DFT results

At the GGA-PBEsol level, Cu3AgI4 (space group P-43m) (remark: doubtful) shows an ε(0) of 8.
At the SevenNet-l3i5 (machine-learned potential) level, selenium at the arsenic position in rock-salt AlAs (1 in 27) shows a substitution energy of -0.9 eV.
At the DFT-LDA level, GaAgOS (space group Pmm2) (remark: doubtful: it includes the strain energy of another functional's geometry) shows a heat of formation of -0.8 eV/atom.
According to r2SCAN meta-GGA, Al3NPAs (space group P3m1) has a lattice parameter a of 3.661 Å and a c-axis lattice parameter of 9.077 Å.
According to GGA-PBE, a neutral Al vacancy (site 5 of 5) in WMoAl10 (space group P312) (36-atom cell) has an average DOS within approximately ±0.4 eV of the Fermi level of 0.280 states/eV per atom.
At the PET-OMAD-S+D3(BJ) (machine-learned potential) level, the (010) face of ordered Cd0.6Hg0.2Zn0.2Te (space group Cm) (9.1 Å film) shows a surface energy γ of 0.5 J/m².
At the GGA-PBEsol level, NiPdFeMn (space group P4mm) shows an elastic constant C12 of 63.96 GPa, an elastic constant C13 of 158.5 GPa, an elastic constant C33 of 254.2 GPa, an elastic constant C44 of 108.0 GPa, a largest atomic spin magnetic moment of 3.452 μ_B and a Voigt-Reuss-Hill Poisson ratio ν_VRH of 0.311.
At the GGA-PBEsol level, hafnium at the vanadium position in calcite-type VBO3 (1 in 8) shows a lattice parameter a of 4.639 Å, a c-axis lattice parameter of 14.55 Å, an average distance from the dopant site to its 6 nearest neighbors of 2.067 Å and a volume change per atom of 2.846 %.
At the GGA-PBE level, GaIn2P2As (space group Imm2) shows a lattice parameter a of 4.148 Å, a b-axis length of 4.165 Å, a c-axis lattice parameter of 17.71 Å, a density of 4.734 g/cc, a mean nearest-neighbour distance of 2.517 Å and a shortest interatomic contact of 2.446 Å.
According to GGA-PBEsol, vanadium at the titanium position (8-fold site) in Ti5Si3C (space group P6_3/mcm) (1 in 20) has a lattice parameter a of 7.398 Å, a c-axis lattice parameter of 5.088 Å, an average distance from the dopant site to its 8 nearest neighbors of 2.532 Å and a volume change per atom of -0.805 %.
At the r2SCAN+D3(BJ) level, rhombohedral Sb2Te3 shows a lattice parameter a of 4.280 Å, a c-axis lattice parameter of 30.92 Å, a density of 6.360 g/cc, a mean nearest-neighbour distance of 3.032 Å and a mean interlayer distance of 10.31 Å. When it is measured, a = 4.271, c = 30.476 Å (tetradymite-type) and the density is 6.29 g/cm³ (solid at its melting point).
According to GGA-PBEsol, the (010) surface of ZrGe2 (space group Cmcm) (7.4 Å film) has a mean nearest-neighbour distance of 2.711 Å, a geometric slab thickness excluding atomic radii of 5.413 Å and a shortest interatomic contact of 2.674 Å.